{"compound": "Ba2Au4Ge3Si", "space_group": "P-4m2", "method": "r2SCAN meta-GGA", "DOS at the Fermi level [per eV per atom]": 0.41}
{"compound": "AgGa2Te4", "space_group": "P-42m", "method": "r²SCAN+rVV10", "DOS at the Fermi level [per eV per atom]": 0.43}
{"compound": "ordered PdGe₀.₂₅Si₀.₇₅", "space_group": "#6", "method": "r2SCAN meta-GGA", "DOS at the Fermi level [per eV per atom]": 0.25}
{"compound": "Co₂GeZr₂", "space_group": "#15", "method": "r2SCAN meta-GGA", "DOS at the Fermi level [per eV per atom]": 0.78}